Computed values

Ru [P63/mmc], ordered alloy with Te on 1 of 16 Ru sites, neutral Ru15Te cell of symmetry P-6m2, in tension along [0001], other stresses relaxed
functional: r²SCAN
remark: run without spin, though a magnetic state lies lower at the highest stress
lateral strain ε_lat parallel to [2-1-10] at 11.2% axial extension: -2.0 %
lateral strain ε_lat parallel to [2-1-10] at 12.5% axial extension: -2.3 %
lateral strain ε_lat parallel to [2-1-10] at 15% axial extension: -2.7 %